Calculated properties

According to vdW-DF2, MgPb₃Sn₂Se₆ (P3m1) has a hole effective mass (harmonic mean over directions) of 0.156 m_0. According to TASK, Mg4CdZnS6 (P2/m) has a hole effective mass (harmonic mean over directions) of 0.827 m_0. According to LDA, Al₂Se₃S₂ (Cm) (cell parameters taken from Ga₂Se₃S₂) has a hole effective mass (harmonic mean over directions) of 2.329 m_0. According to r2SCAN+rVV10, lead carbonate (Pmmn) (remark: doubtful) has a hole effective mass (harmonic mean over directions) of 2.679 m_0. At the r2SCAN+D3(BJ) level, C₄H₁₀N₄O₂ (P-1) (remark: doubtful: the cell isn't fully relaxed) shows a hole effective mass (harmonic mean over directions) of 5.601 m_0. According to PBEsol, barium metasilicate (R-3m) (biaxial ε∥ = +0.75%, (0001) plane) has a hole effective mass (harmonic mean over directions) of 1.785 m_0, a strain energy of 1.216 meV/atom and a mean biaxial stress (tension positive) of 2.591 GPa. At the r2SCAN+D3(BJ) level, Lu2S3 (R-3m) (+2% biaxial strain in the (0001) plane) shows a hole effective mass (harmonic mean over directions) of 0.837 m_0, a strain energy of 7.229 meV/atom and a mean biaxial stress (tension positive) of 2.497 GPa. At the LMBJ level, Sr₂AgSb (Fm-3m) (remark: doubtful: the gap is so narrow that the bands may be inverted) shows a hole effective mass (harmonic mean over directions) of 0.099 m_0. According to r²SCAN, BaTl₂Se₂O₈ (R-3m) ([0001]–[11-20] shear strain: +5.4%) (remark: doubtful) has a hole effective mass (harmonic mean over directions) of 2.064 m_0. According to PBEsol, Sc₂AsSbO₈ (Cmmm) has a hole effective mass (harmonic mean over directions) of 1.763 m_0, a Voigt–Reuss–Hill shear modulus of 98.75 GPa, an isotropic Young's modulus in the Voigt–Reuss–Hill (VRH) scheme of 252.9 GPa, a ν (Hill average) of 0.281 and a polycrystalline longitudinal sound velocity of 7.965 km s⁻¹. According to r2SCAN+rVV10, SnH₃BrClF (Pnma) has a hole effective mass (harmonic mean over directions) of 2.892 m_0. At the r²SCAN level, Be₂Cd₃Se₄Te (Imm2) (remark: doubtful) shows a hole effective mass (harmonic mean over directions) of 0.350 m_0. At the PBEsol+D3 level, MgCd2Se3 (P3m1) (on the lattice of MgCd2S3) shows a hole effective mass (harmonic mean over directions) of 0.299 m_0. According to WC, barium zincate (P3₁21) has a hole effective mass (harmonic mean over directions) of 2.432 m_0. At the r²SCAN level, Mg₂SeS (P-4m2) (uniaxial strain ε = -2% along [100]) (remark: doubtful) shows a hole effective mass (harmonic mean over directions) of 0.654 m_0. At the rVV10 level, C24H16S2 (P21/c) shows a hole effective mass (harmonic mean over directions) of 2.186 m_0. At the r2SCAN+D3(BJ) level, Hg₄Se₃S (Cc) (remark: doubtful) shows a hole effective mass (harmonic mean over directions) of 0.776 m_0. At the TASK level, rock-salt RbF (Fm-3m) (remark: doubtful) shows a hole effective mass (harmonic mean over directions) of 1.234 m_0. According to PBEsol, BaZrV2O8 (P-3m1) (remark: doubtful) has a hole effective mass (harmonic mean over directions) of 2.089 m_0. According to v2-sregTM, BaAsO₃ (Fm-3m) (remark: doubtful) has a hole effective mass (harmonic mean over directions) of 0.661 m_0. According to r2SCAN+D3(BJ), H₈TiAs₂F₆ (P-3m1) (remark: doubtful) has a hole effective mass (harmonic mean over directions) of 1.782 m_0. At the PBEsol level, RbNaBi₂Ti₄O₁₂ (Amm2) (cell parameters taken from KNaBi₂Ti₄O₁₂) (remark: doubtful: it relaxed to a cell whose proportions differ from the given one's by over 8%) shows a hole effective mass (harmonic mean over directions) of 1.503 m_0. In experiments on unstrained ZnS (phase not stated), the hole mass is 0.58 m_e (300 K, zincblende and wurtzite not distinguished). At the r²SCAN level, 4H-zinc sulfide ([0001]–[1-100] shear strain: +3.6%) shows a hole effective mass (harmonic mean over directions) of 0.472 m_0, a strain energy of 2.448 meV/atom and a shear stress σs of 1.095 GPa. At the GLLB-SC level, SrPdBr₆ (R-3m) shows a hole effective mass (harmonic mean over directions) of 2.527 m_0. According to vdW-DF3-opt1, face-centered cubic argon (under 1.5 GPa pressure) (remark: doubtful) has a hole effective mass (harmonic mean over directions) of 1.743 m_0. At the r2SCAN+D3(BJ)-ATM level, C₁₂H₃₀I₄N₂ (C2/m) (remark: doubtful) shows a hole effective mass (harmonic mean over directions) of 3.821 m_0. According to r²SCAN, HgCd₄SSe₄ (R3m) has a hole effective mass (harmonic mean over directions) of 0.174 m_0. According to r2SCAN+D3(BJ), C₁₀H₇Sb₃ (P-1) (remark: doubtful) has a hole effective mass (harmonic mean over directions) of 0.742 m_0. At the GFN1-xTB (tight binding) level, W₃MoS₈ (Imm2) (under 2 GPa pressure) shows a hole effective mass (harmonic mean over directions) of 0.685 m_0. According to r2SCAN+D3(BJ), AuNCO (R-3) (cell parameters taken from AgNCO) has a hole effective mass (harmonic mean over directions) of 2.337 m_0. According to HSE06, CrFCl₂ (Immm) (+2% biaxial strain parallel to (001), zero out-of-plane strain) has a hole effective mass (harmonic mean over directions) of 1.912 m_0 and a largest on-site spin moment of 2.938 Bohr magnetons. According to mTASK, InSiO₃ (P-31m) has a hole effective mass (harmonic mean over directions) of 1.037 m_0.